Crystal  Space group  System  Method  Remark  Result  expt.
AlGa6P6As  R3m, No. 160  In dopant on a Ga site (site 3 of 6), 1/18 substitution  r2SCAN  -  substitution energy E_sub 0.40 eV  -
PtTe5  -  (100) film, about 10 Å thick, with Se for the outermost Te  PBEsol  -  average nearest-neighbor distance 2.604 Å; z_max − z_min of the atomic positions 7.519 Å; substituent–host nearest-neighbor distance in the film 2.478 Å  -
FeTa5 (101) surface  P4/mmm, No. 123  t_film = 9.1 Å  r²SCAN+rVV10  -  total magnetic moment per atom 0.15 μB/atom  -
Sn2Ge6Se3Te5  Pm  -  vdW-DF3-opt2  -  formation energy per atom -0.19 eV atom⁻¹  -
BaSr3Se3Te  Pmmm  -  r2SCAN  doubtful  electron effective mass 0.40 m_0  -
ZnTe  Pmmn  (010) surface, 13.2 Å film  PBEsol  -  CBM depth below vacuum 3.50 eV  ZnTe (cubic, F-43m): electron affinity 3.5 eV
chalcopyrite ZnGeAs2  -  -  MACE-MPA-0 (machine-learned potential)  -  elastic stiffness constant C44 36.25 GPa; ν (Hill average) 0.311; polycrystalline longitudinal sound velocity 4.427 km s⁻¹; transverse wave speed cT in a polycrystalline solid 2.318 km s⁻¹; Debye temperature from elastic wave velocities 269.6 K  transverse speed of sound 2.73 km/s, Debye temperature 263 K (from elastic constants)
YWN3  C2/m  (010) surface, 3.6 Å film  HSE12s  -  CBM depth below vacuum 3.93 eV  -